Q: What does HSE06 give for the Rb2ZrCl4Br2(010) surface (space group C2/m, monoclinic) (7.2 Å slab)?
A: The electron affinity is 3.21 eV.